{"compound": "LaNiRuGe2", "space_group": "#119", "method": "SevenNet-l3i5 (machine-learned potential)", "lowest zone-center optical phonon frequency (negative if imaginary) [1/cm]": 83.98}